Simulation summary

Within PBEsol, a neutral missing Au atom in AuY4AsSe2 in P2/m (supercell of 32 atoms) is found to have a density of states within about 0.4 eV of the Fermi level of 0.507 states/eV per atom.
Neutral interstitial B in lanthanum chromium sulfide (LaCr6S8) in R-3 (supercell of 30 atoms) was studied in LDA, where its density of states within about 0.4 eV of the Fermi level equals 0.452 states/eV per atom.
Within HSE06, zirconium germanide (Zr3Ge) in I-4 is found to have a density of states within about 0.4 eV of the Fermi level of 0.747 states/eV per atom.
Substitutional Cu on the Ni site in magnesium nickel phosphide (MgNi2P2) in I4/mmm (substituted fraction x = 1/10) was studied in PBEsol, where its density of states within about 0.4 eV of the Fermi level equals 0.388 states/eV per atom.